First-principles data

Formula, Space group, Case, Method, Distance from phosphorus to the furthest atom in its first coordination sphere [Å], out-of-plane strain normal to (100) [%]
orthorhombic tungsten diphosphide, Cmc21, "biaxial ε_∥ = -1%, (100) plane", r2SCAN meta-GGA, 2.145, 0.672